{"formula": "Ag2PbSnCl6", "sg": "No. 146", "case": "Zn_Ag (site 2 of 2), 25% Zn", "xc": "GGA-PBEsol", "lattice constant a [Å]": 6.965, "lattice constant c [Å]": 19.00, "mean distance from the doped site to its 6 nearest neighbours [Å]": 2.588, "change in volume per atom [%]": -0.290}
{"formula": "Hf2TiN3", "sg": "No. 11", "case": "S_N (next to 5 Hf and 1 Ti), 1 in 12", "xc": "HSE", "density of states within about 0.4 eV of the Fermi level [states/eV per atom]": 0.290}
{"formula": "Ga2B5P6Sb", "sg": "R3m", "case": "neutral Ga vacancy (4-fold site), 42-atom cell, from the pure elements", "xc": "DFT-LDA", "remark": "doubtful: it includes the strain energy of another functional's geometry", "formation energy [eV]": 2.1}
{"formula": "InGaAlTe3", "sg": "Cm", "xc": "PBEsol+D3(BJ)", "calculated band gap [eV]": 1.2}